DFT-PBEsol run on B2 WMo finished: density of states within about 0.4 eV of the Fermi level = 0.553 states/eV per atom
PET-OMat-S (machine-learned potential) run on V4Rh5 in I4/mmm finished: volume = 13.9 Å³ per atom
r²SCAN+rVV10 run on Hf4Co7Ge6 in Im-3m, Ir substituting for Co (6-fold site), 1 in 14 finished: substitution energy = -1.07 eV
DFT (LDA) run on As2OS2 in #1, neutral O vacancy (V_O) (site 2 of 2), 30-atom cell, from the pure elements (remark: doubtful: it includes the strain energy of another functional's geometry) finished: defect formation energy = 2.81 eV
HSE12s run on Ag4Al7 (001) in #12, 13.1 Å film finished: density of states within about 0.2 eV of the Fermi level = 0.315 states/eV per atom
PET-OMat-S (machine-learned potential) run on Ag5Cu3 (11-20) in #160, 7.0 Å film finished: surface energy = 0.96 J/m²
HISS run on Mn2Al5 in #166, neutral Mn vacancy (V_Mn), 28-atom cell finished: density of states within about 0.4 eV of the Fermi level = 0.231 states/eV per atom
DFT-r2SCAN run on perovskite YVO3 (100) in #62, 11.2 Å film finished: largest spin moment on one atom = 1.618 μB
DFT-r2SCAN run on Y6Si2PTe3 in C2/m, neutral Si vacancy, 36-atom cell finished: mean outward shift of the defect site's first shell of neighbours = 0.089 Å, largest shift of a host atom = 0.106 Å
MACE-MPA-0 (machine-learned potential) run on AlB2As3 (100) in #119, 8.9 Å film finished: surface energy = 0.63 J/m²
DFT-PBEsol run on A15 Nb3Al in Pm-3n, Y substituting for Nb, 1 in 24 finished: substitution energy = 1.02 eV
DFT-PBEsol run on MgHf2C (11-20) in #166, 6.5 Å film finished: work function = 3.34 eV
DFT-HSE06 run on Ge11Si in P31m finished: calculated widest gap near the Fermi level = 0.638 eV, calculated gap between filled and empty levels = 0.638 eV
DFT-r2SCAN run on Pb4SnSe5 (100) in #71, 8.6 Å film finished: electron affinity = 3.44 eV
DFT-r2SCAN run on VW2GeSi5 (110) in #107, 6.8 Å film finished: surface energy = 2.24 J/m²
DFT-PBEsol run on PbCd2Se3 in C2/c finished: calculated band gap = 0.00 eV
DFT-PBEsol run on PuCl3 in #176 finished: net moment = 1.25 μB per atom
DFT-HSE06 run on Ti4Pt3NiGe4 in #160 finished: calculated widest gap near the Fermi level = 1.231 eV, calculated gap between filled and empty levels = 1.231 eV
r²SCAN+SOC run on La6PS5 (010) in #12, 12.4 Å film finished: calculated band gap = 0.00 eV
DFT-HSE06 run on Hg4SSe3 in #25, As replacing Se (As_Se) (site 1 of 2), 1 in 12 (remark: doubtful: it includes the strain energy of another functional's geometry) finished: substitution energy = 1.61 eV
DFT-HSE06 run on SrCa2N2 in P-3m1, (11-20) surface, 9.8 Å film finished: ionization potential = 3.19 eV
LC-ωPBE run on InTaO4 in #65, neutral Ta vacancy (V_Ta), 24-atom cell finished: net spin moment of the cell = 5 μB, largest spin moment on one atom = 0.887 μB
rev-vdW-DF2 run on ThCr2Si2-type BaRu2As2 (101), 3.9 Å film finished: surface energy = 1.33 J/m²
DFT-r2SCAN run on Ca2Ti3O8 (110) in #12, 15.7 Å film finished: calculated smallest direct gap = 3.225 eV
TASK run on Sc2HfCu in P4/mmm finished: density of states within about 0.2 eV of the Fermi level = 0.999 states/eV per atom, mean Fermi velocity = 2.857 10⁵ m/s
DFT-r2SCAN run on Mg3Y3AgZn2 in P-62m, (10-10) surface, 12.9 Å film finished: mean distance to the nearest neighbour = 2.879 Å, distance between the film's outermost nuclei = 11.57 Å, shortest distance between two atoms = 2.783 Å
DFT-PBEsol run on Na2ZnPH in #11 finished: bulk modulus = 36 GPa
DFT-HSE06 run on BaGe2 in Pnma, Sr substituting for Ba (9-fold site), 1 in 16 (remark: doubtful: it includes the strain energy of another functional's geometry) finished: substitution energy = 0.20 eV
DFT-r2SCAN run on TiCoGe in #62 finished: density of states within about 0.4 eV of the Fermi level = 0.703 states/eV per atom
DFT-PBEsol run on Ca4SnP (101) in #123, 16.4 Å film finished: work function = 2.10 eV
DFT-r2SCAN run on V3Mo2Pd in #123, neutral Pd vacancy (Vac_Pd), 24-atom cell finished: density of states within about 0.4 eV of the Fermi level = 0.903 states/eV per atom
RS-DDH run on SiWO5 in #15, In replacing Si (In_Si), 1 in 4 (remark: doubtful: the k-mesh, or the interpolation on it, may be too coarse) finished: calculated widest gap near the Fermi level = 3.463 eV, calculated gap between filled and empty levels = 0.000 eV